Crystal	Symmetry	Case	experiment	Theory	Result
1T-TiS2	P-3m1	-	density 3.28 g/cm³, cohesive energy 4.94 eV per atom (heats of formation)	r2SCAN+rVV10	density 3.21 g/cm³; energy above competing phases -28 meV/atom; cohesive energy 5.20 eV/atom
Pt33Te31	R3m, no. 160	-	-	r2SCAN+rVV10	energy of formation -0.33 eV per atom
α-lithium gallium oxide	-	-	-	an optimally tuned hybrid (PBE-based)	tuned share of exact exchange at short range 27.3 %; spread of the Wannier function that it's tuned on 1.17 Å²
LuTa5C6	C2/m	-	-	DFT-r2SCAN	density 13.90 g/cm³; energy above competing phases -17 meV/atom; cohesive energy 8.21 eV/atom; states at Fermi level 0.26 per eV per atom
PdPt2Au2	C2/m	-	-	DFT-r2SCAN	volume 16.1 Å³ per atom
tungsten hexaazide (W(N3)6)	P-3, no. 147	-	-	r2SCAN+rVV10	shear modulus 6 GPa; Young's modulus 16 GPa
Pt4Cu3Sb	I4/mmm, no. 139	(114) facet, slab: large	-	DFT-r2SCAN	adsorption energy of H2O by r2SCAN -0.45 eV; adsorption energy of NH3 by r2SCAN -0.81 eV; adsorption energy of H2O less that of NH3 by r2SCAN 0.36 eV
PrAcAl2O6	Fm-3m, no. 225	-	-	DFT-r2SCAN	density 7.74 g/cm³; energy above competing phases 15 meV/atom
B2TeO6	P2_1/c, no. 14	-	-	r2SCAN+D4	shear modulus 49 GPa; Young's modulus 116 GPa
Zr2Co3Al	P4332	-	-	DFT-r2SCAN	energy of formation -0.33 eV per atom
Pd3B	P2_1/c, no. 14	(011) facet	-	DFT-r2SCAN	surface energy 1.47 J/m²
Nb4O5N3	Cm	(110) surface, slab: large	-	learned potential, on a structure that it relaxed and DFT didn't	adsorption energy of CO by a learned potential, on a structure that it relaxed and DFT didn't -0.59 eV